DFT results

Al3BNP3 (Cm, #8), at 4 GPa / GGA-PBEsol / volume: 15 Å³ per atom
Hf-Zr-Ir-Pt compound Hf2ZrIr6Pt3 (C2/m, #12), (001) in-plane biaxial strain of +0.75% / GGA-PBEsol / lowest optical phonon at the zone centre (negative if imaginary): 89.87 cm⁻¹
Cu-Au-Al compound Cu3AuAl4 (P4/mmm, #123), at the lattice parameters of Rh3AuAl4 / HSE06 / density of states within about 0.2 eV of the Fermi level: 0.271 states/eV per atom
TiCoS2 (P-31m) / r²SCAN+rVV10 / net magnetic moment: 0.8 μB per atom
Ti-W-Al compound Ti2WAl3 (Cmmm, #65) / PBEsol+DMFT / largest lasting moment of a d shell in the paramagnet: 0.177 μB / largest instantaneous moment of a d shell: 1.624 μB / mass enhancement of the quasiparticles: 1.132
calcium disulfide (CaS2) (I4/mcm, #140) / GGA-PBEsol / long-wavelength refractive index (mean over directions): 2.564
Ta-W-Ru compound Ta4W2Ru3 (P-3m1, #164) / PET-MAD-S 1.6 (machine-learned potential) / formation energy: -0.2 eV per atom
ZnIn2S2Se2 (P1, #1), at 6 GPa / HLE17 / calculated band gap: 2.0 eV
sodium aluminum selenide (NaAlSe2) (R-3m, #166) / GGA-PBEsol / elastic Debye temperature: 337.3 K
Y6LuScO2 (Fm-3m) / SevenNet-l3i5 (machine-learned potential) / formation energy: -1.2 eV per atom
calcium tin antimonide (CaSn2Sb) (P4/mmm, #123), (001) in-plane biaxial strain of -3% / r²SCAN / lowest optical phonon at the zone centre (negative if imaginary): 43.93 cm⁻¹
Ti-Cu-Ga compound TiCu2Ga (Fm-3m, #225) / WC / calculated band gap: 0.0 eV
Ca2PdIn (P4/mmm) / GGA-PBEsol / density of states within about 0.2 eV of the Fermi level: 0.483 states/eV per atom / mean Fermi velocity: 6.521 10⁵ m/s / shear modulus (Hill average): 21.46 GPa / Young's modulus (Hill average): 56.05 GPa / elastic constant C11: 75.37 GPa / elastic constant C12: 30.55 GPa
Pd-Ag-Zn-In compound PdAgZnIn (F-43m, #216) / PBEsol+SOC / calculated band gap: 0.0 eV
beryllium cadmium telluride (BeCd3Te4) (P3m1, #156) / AM05 (remark: doubtful: it includes the strain energy of another functional's geometry) / formation energy: -0.3 eV per atom
rubidium radium fluoride (RbRaF6) (Pm-3, #200), uniaxial strain ε = +1% along [001] / GGA-PBEsol / volume: 17 Å³ per atom
lead scandium hafnium oxide (PbSc2HfO6) (R3, #146) / r²SCAN+rVV10 / mean electron effective mass: 1.07 electron masses
barium gadolinium oxide (BaGd2O3) (P-3m1, #164) / r²SCAN (remark: not the ground state) / lowest optical phonon at the zone centre (negative if imaginary): 82.13 cm⁻¹
Zr3PdPt2Zn3In3 (Imm2), at 10 GPa / HSE06 / density of states within about 0.4 eV of the Fermi level: 0.290 states/eV per atom
titanium molybdenum indium carbide (TiMoInC) (P-6m2, #187) / HSE06 / density of states within about 0.2 eV of the Fermi level: 0.337 states/eV per atom
TlSb2O4Br (P4/mmm) / LDA / onset of strong absorption (10 per μm): 2.206 eV / reflectance at 589 nm: 29.64 % / refractive index at 589 nm: 3.372 / extinction coefficient at 589 nm: 0.236 / refractive index at 193 nm: 1.391 / extinction coefficient at 193 nm: 1.617
Hf-Ag-Ga compound HfAgGa (P-6m2, #187) / SevenNet-0 (machine-learned potential) / elastic constant C44: 31.09 GPa / Poisson's ratio (Hill average): 0.380 / longitudinal speed of sound in a polycrystal: 3.691 km/s / transverse speed of sound in a polycrystal: 1.624 km/s / elastic Debye temperature: 207.3 K
La3Bi2Te (Immm) / GGA-PBEsol / formation energy: -1.3 eV per atom
Sn3C6Si (R3m) / r²SCAN / volume: 13 Å³ per atom